[PBE0-D3(BJ)//ωB97X-D3(BJ)] the gas-phase dissociative ionization e⁻ + SiMe3(SMe) → SiMe2(SMe)⁺ + CH3 + 2 e⁻ (remark: not checked against measurements): thermochemical threshold energy at 0 K = 9.77 eV
[harmonic transition-state theory on rev-vdW-DF2] the reaction C2H2* → CHC* + H* on Al/Ni-terminated NiAl(110) (remark: this method missed its lab check on barriers): log10 of the forward rate constant in s⁻¹ (200 °C) = -0.3, log10 of the forward rate constant in s⁻¹ (300 °C) = 2.1, log10 of the forward rate constant in s⁻¹ (400 °C) = 3.8, log10 of the backward rate constant in s⁻¹ (300 °C, per site at unit coverages) = 4.8, log10 of the reaction probability per collision from the gas (300 °C) = 0.0
[RPBE//r2SCAN+rVV10] otherwise Cl-passivated Si(001)-2×1 surface with rebonded SB steps, reaction CH3* + H* → CH4(g) (recombinative desorption) at two neighbouring rebonded atoms at a step's foot (Ge-CH3 and Ge-H), 4.73 nm² surface cell (remark: not checked against measurements; a state with two lone dangling bonds may have a lower, spin-polarized form): reaction energy (to the separated products) = 0.90 eV, reaction energy (to the adsorbed products, before desorption) = 0.87 eV, desorption energy of the gaseous product = 0.03 eV
[PBEsol on HSE06 geometries] monoclinic IGZO (No. 10), oxygen vacancy complexed with a lithium dopant on a zinc site (VO–LiZn), Ga and Zn ordered in rows, charge 0, spin 1/2, on the O site with 3 In and 1 Zn at a mean 2.12 Å, about Cs symmetry, nucleus: Zn with 4 O at 1.97 to 2.03 Å, 4.85 Å from the atom with the most spin (remark: this charge is never the stable one): quadrupole coupling eQVzz/h of ⁶⁷Zn = 5.77 MHz, net spin on the atom (in its Voronoi cell) = 0.007 electrons
[r²SCAN] Ag (Fm-3m), free-standing 1.51 nm diameter [110] nanowire, 30 atoms per repeat (remark: this method missed its lab check on elements' work functions): work function = 4.29 eV
[r²SCAN] cubic Mo3Al (No. 223), fluorine displaced off-center from the molybdenum lattice site (remark: not checked against measurements): formation energy relative to that of F's most stable site (extreme Mo-rich limit, where a native defect costs no energy) = 1.03 eV, formation energy relative to that of F's most stable site (extreme Al-rich limit, where a native defect costs no energy) = 0.00 eV, formation energy relative to that of F's most stable site (chemical potentials midway between their two extremes) = 0.21 eV
[HSE06 on r2SCAN+rVV10 geometries] α-PbO2-type TiO2 with 1 Al for Ti and 1 P for Ti in 16 formula units, lowest arrangement found, stress-free (remark: the same calculation in r2SCAN+rVV10 missed its lab check; the rutile cell can't hold a distortion that may lower it; these methods wrongly put other TiO2 phases below rutile; the α-PbO2-type cell's phonons weren't tested): energy relative to the rutile phase = 31.3 meV per formula unit
[r2SCAN-D4//ωB97X-D3(BJ)] the gas-phase dissociative ionization e⁻ + SiEt2Cl → SiEtCl + C2H5⁺ + 2 e⁻ (remark: not checked against measurements): thermochemical threshold energy at 0 K = 10.60 eV
[RPBE on rescaled r2SCAN geometries] tetragonal copper dialuminide (No. 140), C_i–C_i defect pair, modelled in a 96-site supercell of the θ phase (remark: not checked against measurements; only an order of magnitude, with no vibrational entropy): log10 of the equilibrium pairing constant (the pairs' concentration over the product of the lone atoms', all per host atom, in dilute solution at 100 °C) = 6.2, log10 of the equilibrium pairing constant (the pairs' concentration over the product of the lone atoms', all per host atom, in dilute solution at 400 °C) = 3.8
[r²SCAN] substitutional Si on the Ta site in amorphous Ta4N, site-averaged (remark: not checked against measurements; a learned potential made the glass; sites were chosen for an easy hop of the host's atom): binding energy to a neighbouring Ta vacancy (positive if they attract) = -0.05 eV, barrier to hop into a neighbouring Ta vacancy = 0.87 eV, activation energy of the vacancy hop relative to Ta's own (barrier difference less binding) = 0.25 eV
[LAK on r2SCAN geometries] amorphous In-Zn-O with In:Zn = 1:5, Zn atom (neighbours O at 1.98, 1.99 and 2.00 Å; H at 1.71 Å; nearest metal Zn at 3.00 Å; 1.71 Å from the defect) at an O vacancy holding one H (charge -1; as H on metal; the missing O was bonded to 4 Zn; nearest metals Zn at 1.8 Å, Zn at 1.9 Å, Zn at 2.4 Å, Zn at 2.6 Å and Zn at 3.2 Å) (remark: such values missed their lab check; a learned potential made the glass; it may ionize in a larger cell; metals trap two of the electrons, and in HSE06 such forms are almost never as stable as charge +1): quadrupole coupling C_Q of ⁶⁷Zn = -12.6 MHz, field-gradient asymmetry η = 0.57
[HSE] V_O with added F near the a-Al2O3/a-InGaZn4O7 interface, z = 2.2 Å into amorphous InGaZn4O7, with z = 0 at interface 1 (remark: one site in one model; not checked against measurements): binding energy (positive if bound) relative to a free F atom (charge +1 before and after) = 6.04 eV, binding energy (positive if bound) relative to a free F atom (Fermi level at the CBM of amorphous InGaZn4O7) = 5.20 eV